{"formula": "LiMg2GeP3", "sg": "Cc", "xc": "r2SCAN meta-GGA", "bulk modulus B0 [GPa]": 61}
{"formula": "Ta4CoSi", "sg": "Cmmm", "xc": "r2SCAN meta-GGA", "total magnetic moment per atom [μ_B/atom]": 0.00}